First-principles data

Compound	Case	Functional	Remark	Result
a-In–Ga–Zn–O with cation ratio In:Ga:Zn = 2:1:1	O vacancy holding one H (charge +1)	r²SCAN	not checked against measurements; a learned potential made the glass; with the core hole its sign may differ; some sites include a lasting rearrangement of the glass	1σ scatter of initial-state O 1s core-level binding-energy shifts over 24 sites, each averaged over the O within 4 Å of the defect, with respect to the same atoms in the defect-free structure 0.09 eV
a-In–Ga–Zn–O with cation ratio In:Ga:Zn = 2:1:2	O vacancy holding two H (charge +2)	r²SCAN	not checked against measurements; a learned potential made the glass; with the core hole its sign may differ; some sites aren't minima in HSE06; some sites include a lasting rearrangement of the glass	scatter (1σ) of the initial-state O 1s binding-energy shift among 7 sites, each averaged over the non-hydroxyl O within 4 Å of the defect, relative to the same atoms without it 0.07 eV